Computed values

Crystal	Space group	Functional	Shortest distance from Be to its first shell of neighbours [Å]	Longest distance from Be to its first shell of neighbours [Å]
BeHg2Zn	#4	DFT (PBEsol)	2.361	2.557